We ran SevenNet-0 (machine-learned potential) on tetragonal BaMgAl3 (space group I-4m2) and found that its volume is 25.5 Å³ per atom. We ran PBEsol on cubic In3AlO (space group Pm-3m) and found that its volume is 21.0 Å³ per atom. When rhombohedral Pb5SnZnSe7 (space group R3m) (+2% [0001] uniaxial strain) is calculated with PET-OMAD-S (machine-learned potential), the volume is 26.6 Å³ per atom. We ran LDA on CsRbBr2F4 (space group R-3m) (remark: doubtful: it relaxed to a cell whose proportions differ from the given one's by over 8%) and found that its volume is 19.1 Å³ per atom.